r²SCAN+SOC run on CdCu₂SSnTe₃ (space group Cm), electrons as charge carriers (remark: The undoped crystal's own electrons and holes change the coefficient by 10 μV/K or more up to 10¹⁸ per cm³ at 300 K, up to 10¹⁹ at 600 K and up to 10¹⁹ at 900 K, and the second set's often at heavier doping and lower temperature too. Those values hang on the gap, and on giving electrons and holes the same relaxation time. r2SCAN usually makes a gap too narrow. HSE06 gives these bands a gap of 0.62 eV) finished: maximum S²σ/τ at 600 K for abs(S) ≥ 100 μV/K = 8.6 ×10¹⁰ W/(m K² s)